Calculated properties

compound & symmetry & method & result \\
\hline
Zr$_3$N$_2$O$_3$ & Cmc2$_1$ & GGA-PBEsol & density 5.128 g/cm³; mean distance to the nearest neighbour 2.071 Å; lattice constant a 3.952 Å; lattice constant b 10.69 Å; lattice constant c 10.72 Å; mean distance from the Zr site to its first shell of neighbours 2.129 Å \\
Al$_2$Ge$_2$O$_5$ & P-3m1 & rVV10 & density 4.500 g/cm³; mean distance to the nearest neighbour 2.087 Å; lattice constant a 3.020 Å; lattice constant c 13.04 Å; mean distance from the Al site to its 3 nearest neighbours 1.856 Å \\